DFT results

When CuMnS2 [P-4m2] is calculated with r2SCAN, the interband part of Im ε(ω) at a photon energy of 0.5 eV is 17, the interband part of Im ε(ω) at a photon energy of 0.75 eV is 4.5, the interband part of Im ε(ω) at a photon energy of 1 eV is 1.8, the interband part of Im ε(ω) at a photon energy of 1.25 eV is 0.90, the interband part of Im ε(ω) at a photon energy of 1.5 eV is 0.46 and the interband part of Im ε(ω) at a photon energy of 2 eV is 0.35.